compound	space group	case	theory	remark	result	measured
WZ aluminum arsenide	-	(10-10) surface plane, 17.4 Å thin film	r2SCAN+D4	-	ionisation energy 5.61 eV	AlAs (F-43m): ionisation energy = 6 eV
FeNiAs4	R-3m, No. 166	(11-20) surface plane, 4.1 Å thin film	GGA-PBEsol	doubtful	work function Φ 4.79 eV	-
CsKPO3F	Pnma, No. 62	-	LAK	doubtful: it includes the strain energy of another functional's geometry	E_form -2.66 eV/atom	-
NiFe	P-6m2	(11-20) surface, 4.9 Å film	GGA-PBE	-	density of states within about 0.2 eV of the Fermi energy 0.926 states/eV per atom; maximum atom-resolved spin moment 3.062 μB	-
In3Al3SbP3As2	Cm	-	GGA-PBE	-	directionally averaged hole effective mass (harmonic mean) 0.181 m0; In3Al3P4As2–In3Al3Sb4As2 mixing energy (Cm endmembers as reference) 13.18 meV/atom	-
RbAgF3	Pm-3m, No. 221	neutral Rb monovacancy, supercell size: 35 atoms, reference: pure elements	GGA-PBEsol	doubtful: it includes the strain energy of another functional's geometry	energy of formation 5.18 eV	-
zirconium disilicide (ZrSi2)	Cmcm, No. 63	(001) surface plane, 7.3 Å thin film	PBE+rVV10L	doubtful: it includes the strain energy of another functional's geometry	specific surface energy 1.76 J m-2	-
AgBiPCl	-	S dopant on a P site in a sheet, +1% in-plane biaxial strain, 25% S doping	BLYP	doubtful: the moment doesn't fit the electron count, so bands are partly filled on this k-mesh	net spin magnetisation per cell 0.696 μB; maximum atom-resolved spin moment 0.145 μB	-
FePd	R-3m	(11-20) surface, 8.0 Å film	GGA-PBEsol	-	work function Φ 4.55 eV	-
Ta2Nb2AsP3	Cm, No. 8	-	LAK	doubtful: it includes the strain energy of another functional's geometry	E_form -0.89 eV/atom	-
silver gallium oxide (AgGaO2)	I-42d, No. 122	(110) surface plane, 3.6 Å thin film	GGA-PBEsol	-	specific surface energy 0.52 J m-2	-
Ge2STe	Cm, No. 8	in-plane biaxial strain of -2%, (100) orientation ({0001} in the parent hexagonal cell)	r²SCAN	-	calculated maximum gap around the Fermi energy 0.482 eV; calculated ε(lowest unoccupied) − ε(highest occupied) 0.482 eV	-
delafossite LaCuO2	-	(11-20) surface plane, 5.8 Å thin film	HSE06	-	calculated minimum vertical band gap 3.121 eV	-
Cs3Ba	Fm-3m, No. 225	-	GGA-PBEsol	doubtful: the cell and its end members may not have kept one structure	alloy formation energy referenced to the Im-3m phases of barium and cesium 161.9 meV/atom	-
beta-tin	I4_1/amd, No. 141	(001) surface plane, 6.3 Å thin film	r²SCAN	doubtful	work function Φ 4.19 eV	Sn (I41/amd): work function = 4.4 eV (clean surface in vacuum)
cubic rubidium sulfide	-	(111) surface plane, 9.0 Å thin film	PBE+D4	doubtful: it includes the strain energy of another functional's geometry	specific surface energy 0.16 J m-2	-
ZrSnSi2O8	Immm, No. 71	-	SevenNet-l3i5 (machine-learned potential)	-	E_form -2.38 eV/atom	-
hcp zirconium	-	(11-20) surface plane, 6.4 Å thin film	GGA-PBEsol	doubtful: the cells may differ in a second way, such as a distortion that only some of them made, so their differences needn't come from the stated change	work function Φ 3.37 eV	Zr (P63/mmc): work function = 3.93 eV (mean of literature values)
Y2Sc3N5	Immm	-	GGA-PBEsol	-	a 3.274 angstrom; b lattice parameter 4.650 angstrom; c-axis length 16.40 angstrom	-
BiSbSeTe2	C2/m, No. 12	sheet, thickness 1 layer	PBE0@PBE	-	ionisation energy 5.65 eV	-
Ga3Al2P2As3	R3m, No. 160	(11-20) surface plane, 6.0 Å thin film	GGA-PBE	-	electron affinity (EA) 4.87 eV	-
Al5P4As	R3m, No. 160	-	GGA-PBE	-	average electron effective mass 0.33 m0	-
C15 Laves phase BaPd2	Fd-3m, No. 227	Pt dopant on a Pd site, substitution level 1/16	r²SCAN	-	density of states within about 0.4 eV of the Fermi energy 0.242 states/eV per atom	-
ScAl3C3	P6_3/mmc, No. 194	-	AM05	-	calculated ε(lowest unoccupied) − ε(highest occupied) 0.000 eV	-